Calculated properties

PBEsol ΔSCF on r²SCAN geometries gives the vacancy–tantalum complex (V_W–Ta_W) in 2H-tungsten disulfide (2H polytype, at the measured lattice, charge -1, atom: W with 6 S at 2.40 to 2.41 Å, 3.2 Å from the defect) (remark: such values missed their lab check, which had only other elements) an E_B(W 4f) − E_B(W 4f, perfect crystal) of -0.43 eV.
HSE06 ΔSCF on r²SCAN geometries gives the tantalum–nitrogen complex (Ta_W–N_Se) in 2H-tungsten diselenide (P6_3/mmc, #194) (2H polytype, at the measured lattice, charge 0, atom: W with 1 N at 2.00 Å and 5 Se at 2.53 to 2.56 Å, 2.0 Å from the defect) (remark: such values missed their lab check, which had only other elements) an E_B(W 4f) − E_B(W 4f, perfect crystal) of 0.04 eV.